{"formula": "W (110), bare", "case": "reaction Si(nPr)(OMe)3 → C6H15O3Si* + H* (by C-H scission; Si(nPr)(OMe)3 = trimethoxy(propyl)silane), slab cell with a surface area of 1.13 nm²", "xc": "r2SCAN+rVV10", "C-H distance at the transition state (a bond that the reaction breaks) [Å]": 1.46, "lower bound on the transition state's imaginary frequency [cm-1]": 988}
{"formula": "bare Cu(111)", "case": "reaction BuCHCH2 → C6H11* + H* (by C-H scission; BuCHCH2 = 1-hexene), 0.88 nm² cell", "xc": "r2SCAN+rVV10", "C-H distance at the transition state (a bond that the reaction breaks) [Å]": 1.63, "lower bound on the transition state's imaginary frequency [cm-1]": 990, "zero-point correction to the transition-state energy (relative to the separated reactants) [eV]": -0.20}